DFT results

Crystal & Symmetry & Case & Functional & Remark & Result \\
\hline
CaTiF5 & C2/c & - & HLE17 & - & largest local magnetic moment (spin contribution) 0.952 μB \\
ZnNbF$_{6}$ & P312, #149 & +1.6% equibiaxial strain in (0001) & PET-OMAD-S (machine-learned potential) & - & lowest Γ-point phonon frequency excluding acoustic modes (imaginary reported as negative) 104.2 cm-1 \\
SrHfF6 & R-3m & - & PBEsol & doubtful: the cell is unstable against strain in DFT & elastic stiffness coefficient c$_{11}$ 82.97 GPa; elastic stiffness coefficient c$_{12}$ 74.02 GPa; elastic stiffness coefficient c$_{13}$ 29.68 GPa; elastic stiffness coefficient c$_{33}$ 99.98 GPa; elastic stiffness coefficient c$_{44}$ 6.29 GPa \\
LiTaPtHg & F-43m, #216 & - & mTASK & - & CBM effective mass 3.44 m₀ \\
LiMgHgBi & F-43m, #216 & - & PBEsol & - & polycrystalline P-wave velocity 2.994 km/s; transverse sound velocity v$_{t}$ of the polycrystalline aggregate 1.675 km/s; θ$_{D}$^el 197.7 K \\
NaGaSTe & Cc, #9 & - & PBEsol & - & formation energy per atom -0.75 eV per atom \\
Ca$_{4}$BiTeSBr & I-4m2, #119 & - & r2SCAN+D3(BJ) & doubtful & CBM effective mass 0.39 m₀ \\
Ca2Sc2O5 & C2/m & - & r2SCAN+D3(BJ) & - & orientationally averaged electronic relative permittivity ε$_{r}$,∞ 3.909; static refractive index n(0) averaged over directions 1.977 \\
K2InCoO4 & Cm & - & HSE06 & - & maximum phonon frequency at Γ (simulation cell) 636.7 cm-1; largest local magnetic moment (spin contribution) 1.815 μB \\
Fe$_{4}$TiSi$_{3}$ & P4/mmm, #123 & - & MS2 & - & cell volume per atom 10.7 A^3/atom \\
Hf2Ti2O & P4/mmm & +2% uniaxial strain along [110], other dimensions held & PET-OMAD-S (machine-learned potential) & - & total energy per atom referenced to zero strain 4.355 meV/atom; σ$_{uniaxial}$ (tensile > 0) 4.349 GPa \\
La$_{2}$HfZrN$_{2}$O$_{4}$ & C2, #5 & - & r2SCAN & - & static dielectric constant ε$_{0}$ 45.1 \\
Mg$_{4}$IrRhGe$_{2}$ & P-6m2, #187 & - & r2SCAN & - & intrinsic resistivity at 300 K 12.1 micro-ohm cm \\
Au3Cu & Pm-3m & -4.5% uniaxial strain along [111] & r2SCAN & - & lowest Γ-point phonon frequency excluding acoustic modes (imaginary reported as negative) 69.38 cm-1 \\
MgCuAgSiSe4 & I-4 & - & r2SCAN & - & CBM effective mass 0.16 m₀ \\
Cd$_{5}$S$_{3}$Se$_{2}$ & R3m, #160 & - & GW (G₀W₀@PBEsol) & - & calculated bandgap energy 1.34 eV \\